crystal & space group & case & method & result \\
\hline
WAg$_2$Co & Cmcm & - & r²SCAN & mean density of states in a window of roughly ±0.2 eV centred on E$_F$ 0.844 states/eV per atom \\
Ru$_4$IrCoSi$_2$ & P$\bar{4}$m2 & on the lattice of Fe4IrCoSi2 & HSE06 & mean density of states in a window of roughly ±0.2 eV centred on E$_F$ 0.373 states/eV per atom; spin polarisation in the vicinity of the Fermi level 7.03 %; largest local magnetic moment (spin contribution) 1.961 Bohr magnetons \\
Ca$_2$MgNi$_4$Al$_3$ & P$\bar{4}$m2 & on the lattice of Ca2MgPt4Al3 & TASK & mean density of states in a window of roughly ±0.2 eV centred on E$_F$ 0.555 states/eV per atom \\
AuIn & P4/mmm & - & PBEsol & mean density of states in a window of roughly ±0.2 eV centred on E$_F$ 0.371 states/eV per atom; ⟨v$_F$⟩ 11.45 10⁵ m/s \\
La$_3$Cu$_2$Ge$_4$ & C2/m & +2.4% uniaxial strain along [100] & vdW-DF2 & mean density of states in a window of roughly ±0.2 eV centred on E$_F$ 0.473 states/eV per atom \\
hcp hafnium metal & P6$_3$/mmc & - & r²SCAN & mean density of states in a window of roughly ±0.2 eV centred on E$_F$ 0.662 states/eV per atom; ⟨v$_F$⟩ 4.639 10⁵ m/s; ΔE relative to R$\bar{3}$m -36.10 meV/atom \\
Ti$_2$CoAl$_2$ & R3m & - & EV93 & mean density of states in a window of roughly ±0.2 eV centred on E$_F$ 0.871 states/eV per atom; spin polarisation in the vicinity of the Fermi level -7.55 %; largest local magnetic moment (spin contribution) 0.666 Bohr magnetons \\
ordered Mg$_{0.4}$Cd$_{0.6}$Se$_{0.2}$Te$_{0.8}$ & I4mm & - & r²SCAN & mean density of states in a window of roughly ±0.2 eV centred on E$_F$ 0.234 states/eV per atom \\
Sc2Ni3MnGe4 & P-4m2 & - & r²SCAN & mean density of states in a window of roughly ±0.2 eV centred on E$_F$ 0.457 states/eV per atom; spin polarisation in the vicinity of the Fermi level 12.99 %; largest local magnetic moment (spin contribution) 3.472 Bohr magnetons \\
ordered Ti$_{0.5}$Zr$_{0.5}$SSe & P$\bar{3}$m1 & - & r2SCAN+rVV10 & mean density of states in a window of roughly ±0.2 eV centred on E$_F$ 0.207 states/eV per atom; Voigt–Reuss–Hill shear modulus 25.33 GPa; Young's modulus (Voigt–Reuss–Hill average) 61.77 GPa; c$_{11}$ 124.6 GPa; c$_{12}$ 26.29 GPa; c$_{13}$ 10.22 GPa \\
Cu$_3$In$_2$Bi & Amm2 & at 10 GPa & PBEsol+D3(BJ) & mean density of states in a window of roughly ±0.2 eV centred on E$_F$ 0.312 states/eV per atom \\
Li$_3$Sn & Fm$\bar{3}$m & - & HSE06 & mean density of states in a window of roughly ±0.2 eV centred on E$_F$ 0.267 states/eV per atom; ⟨v$_F$⟩ 9.876 10⁵ m/s \\
MoRu$_8$ & I4/mmm & - & r²SCAN & mean density of states in a window of roughly ±0.2 eV centred on E$_F$ 1.029 states/eV per atom \\
Ta$_5$Mn & Cmmm & - & r²SCAN & mean density of states in a window of roughly ±0.2 eV centred on E$_F$ 0.973 states/eV per atom \\
TiNi$_2$In & P4/mmm & - & BEEF-vdW & mean density of states in a window of roughly ±0.2 eV centred on E$_F$ 0.622 states/eV per atom; ⟨v$_F$⟩ 3.277 10⁵ m/s \\
WTiSe$_4$ & Cmmm & - & r²SCAN & mean density of states in a window of roughly ±0.2 eV centred on E$_F$ 0.730 states/eV per atom \\
Ti$_2$Sn & P6$_3$/mmc & +3% uniaxial strain along [11-20] & PBEsol & mean density of states in a window of roughly ±0.2 eV centred on E$_F$ 0.657 states/eV per atom; strain energy E$_s$ 8.300 meV/atom; uniaxial tensile stress (negative in compression) 4.945 GPa \\
antiperovskite Cu$_4$N & - & - & revTPSS & mean density of states in a window of roughly ±0.2 eV centred on E$_F$ 0.336 states/eV per atom \\
V$_5$Ru$_4$Ir & P4/mmm & - & LAK & mean density of states in a window of roughly ±0.2 eV centred on E$_F$ 1.214 states/eV per atom \\
Pd2CuAl & Fm-3m & - & TPSS & mean density of states in a window of roughly ±0.2 eV centred on E$_F$ 0.421 states/eV per atom; ⟨v$_F$⟩ 7.268 10⁵ m/s \\
BaAuSn3 & I4mm & -1% biaxial strain in the (001) plane & PBEsol & mean density of states in a window of roughly ±0.2 eV centred on E$_F$ 0.243 states/eV per atom; strain energy E$_s$ 1.322 meV/atom; direction-averaged in-plane stress σ$_{ip}$ (positive for tension) -0.788 GPa \\
MgHf2B6 & P6/mmm & - & SCAN & mean density of states in a window of roughly ±0.2 eV centred on E$_F$ 0.154 states/eV per atom \\
Ni4Rh5Cu & P4/mmm & on the lattice of Ni4Pt5Cu & PBEsol & mean density of states in a window of roughly ±0.2 eV centred on E$_F$ 1.714 states/eV per atom \\
Ti3Nb3Au2 & R32 & - & r²SCAN & mean density of states in a window of roughly ±0.2 eV centred on E$_F$ 0.619 states/eV per atom \\